Simulation summary

r2SCAN with the coupling to phonons predicts that Sc2RuZn (Fm-3m) has a Sommerfeld constant γ from r2SCAN of 5.61 mJ/(mol K²). GW (G₀W₀@r2SCAN) predicts that triclinic SrNaAsTe₃ (No. 1) has a calculated VBM–CBM gap of 2.2 eV. DFT (PBEsol) gives Sc3BeC4 (Immm) a density of 3.72 g cm⁻³ and a DOS(EF) of 0.30 per eV per atom. hybrid DFT (HSE06) gives KLiO (P4/nmm) an average volume per atom of 13 Å³/atom. DFT (r2SCAN) gives orthorhombic lead bromide iodide (No. 62) a high-frequency dielectric constant of 6.45. r2SCAN+rVV10 gives Bi3O2S2Cl (P4/nmm) a highest hole effective mass in any crystal direction of 11.79 mₑ, a splitting between the top two valence bands at the VBM of 0.12 eV, a closest approach in energy of the next band to the lowest conduction band in the vicinity of the CBM of 0.00 eV, a minimum splitting between the top two valence bands near the VBM of 0.00 eV and an average in-plane mh* of 0.13 mₑ. DFT (r2SCAN) gives tetragonal BeMgSiO₄ (No. 82) an average volume per atom of 10 Å³/atom. hybrid DFT (HSE06) predicts that triclinic Au₂YCl₇ (No. 1) has a calculated VBM–CBM gap of 1.8 eV. r2SCAN+rVV10 predicts that hexagonal SrRa₂Cl₆ (No. 189) has a lowest optical phonon frequency of 49 cm⁻¹ and a maximum vibrational wavenumber of 230 cm⁻¹. DFT (r2SCAN) gives Al₃K₄Si₃O₁₂Cl sodalite an average volume per atom of 17 Å³/atom. r2SCAN+rVV10 gives TlIO3 (R3m) a highest zone-centre vibrational wavenumber excluding the longitudinal-optical (LO) shift of 738 cm⁻¹, a position of the strongest Raman peak between 120 and 400 cm⁻¹ of 146 cm⁻¹, a scattering efficiency S of the strongest band at Raman shifts from 120 to 400 cm⁻¹ of 182.7 10⁻⁹ per cm and steradian, a combined scattering efficiency of all Raman peaks from 120 to 400 cm⁻¹ (longitudinal optical phonons omitted) of 346.6 10⁻⁹ per cm and steradian and a Raman area ratio A_peak/A_total (strongest peak within 120–400 cm⁻¹ over full spectrum) of 5 %. r2SCAN+D4 predicts that Ge2TeSe (R3m) has a magnetic moment of 0.0 μ_B/atom. DFT (r2SCAN) gives cubic Ga₈Ni₇ (No. 221) a density of 8.59 g cm⁻³, an energy above the convex hull of competing phases of 57 meV atom⁻¹, an E_coh per atom of 4.04 eV per atom and a DOS(EF) of 0.41 per eV per atom. hybrid DFT (HSE06) gives cubic IrScTe (No. 216) a calculated smallest valence-to-conduction band separation at the same k-point of 0.19 eV. an independent-particle absorption spectrum (r2SCAN, shifted to HSE06's gap) predicts that tetragonal ZrHfO₂Se₂ (No. 99) has an optical anisotropy Δn (589 nm) of 0.496, a refractive index at a wavelength of 589 nm of 2.95 and a calculated energy of the absorption threshold above the fundamental gap of 0.37 eV. DFT (r2SCAN) gives Sc2Zr3S7 (C2/m) a density of 4.04 g cm⁻³, an energy above the convex hull of competing phases of 31 meV atom⁻¹, an E_coh per atom of 5.79 eV per atom and a DOS(EF) of 0.38 per eV per atom. DFT (r2SCAN) predicts that cubic CuRuLiSi (No. 216) has a magnetic moment of 0.0 μ_B/atom. DFT (r2SCAN) predicts that PbLuCuSe2S (Cmcm) has a calculated smallest valence-to-conduction band separation at the same k-point of 1.87 eV. DFT (r2SCAN) predicts that tetragonal Rh₂H₃ (No. 115) has a calculated VBM–CBM gap of 0.0 eV. DFT (r2SCAN) predicts that parkerite-type Bi₂Pd₃Se₂ has a magnetic moment of 0.0 μ_B/atom. linear response in r2SCAN predicts that cubic In₂Cu (No. 225) has an EPC constant λ calculated with r2SCAN of 0.32. the Bethe-Salpeter equation (on r2SCAN's bands) gives hexagonal K₃Nb₃O₁₂B₂ (No. 189) a BSE-calculated electron–hole binding energy of the lowest-lying spin-singlet exciton of 0.347 eV, a splitting between the lowest singlet and the first non-dark singlet of 0.000 meV and a ΔEST of 4.9 meV. r2SCAN, from the optical spectrum predicts that tetragonal InMg₂ (No. 141) has a conduction-electron plasma energy of 6.65 eV. r2SCAN+rVV10 gives monoclinic ThCu₂Tl₂Te₄ (No. 12) a density of 7.90 g cm⁻³, an energy above the convex hull of competing phases of 15 meV atom⁻¹ and an E_coh per atom of 3.89 eV per atom. r2SCAN+rVV10 predicts that rhombohedral SnTlTeBr (No. 160) has a magnetic moment of 0.0 μ_B/atom. HSE06+D3 predicts that Te2Se (R3m) has a calculated smallest valence-to-conduction band separation at the same k-point of 0.91 eV, a density of 6.46 g cm⁻³ and an energy above the convex hull of competing phases of 93 meV atom⁻¹. DFT (PBEsol) predicts that hexagonal SnCuSc (No. 186) has an electron-phonon resistivity at 300 K of 19 μΩ-cm. DFT (r2SCAN) predicts that hexagonal Zn₂Th (No. 191) has a width of the energy window where the principal components of Re ε differ in sign of 0.00 eV, a C* of 2, a lightness in CIE L*a*b* colour space of 87, a colour coordinate a* of -2, a b* color value (+ yellow, − blue) of 2 and a minimum plasma energy over polarizations of 4.38 eV. hybrid DFT (HSE06) gives orthorhombic platinum(II) bromide (No. 58) a calculated smallest valence-to-conduction band separation at the same k-point of 2.60 eV. r2SCAN+rVV10 gives PbI2 (Pnma) an ε(0) of 30. In experiments on PbI2 (P-3m1), the static permittivity is 20.8 (at 0.5-1 MHz). DFT (PBEsol) predicts that tetragonal Ir₃Lu₂Li₇ (No. 123) (wavelength: 633, thickness: 10) has a minimum plasma energy over polarizations of 3.36 eV, an intermediate-to-maximum principal plasma frequency ratio of 1, a reflectivity at 633 nm of 65 %, a quasi-static Q_LSPR (−ε1/ε2) at 633 nm of 0.88, a lightness in CIE L*a*b* colour space of 81 and a colour coordinate a* of 2. r2SCAN+rVV10 gives Rb2HgCl4 (P4/mmm) a magnetic moment of 0.0 μ_B/atom.